DFT results

gaseous PtCpMe3, name: (cyclopentadienyl)trimethylplatinum by ωB97X-D3(BJ) => q_Hirshfeld(Pt) 0.49 e, Cp ligand charge (Hirshfeld) -0.10 e, Hirshfeld charge on each CH3 ligand -0.13 e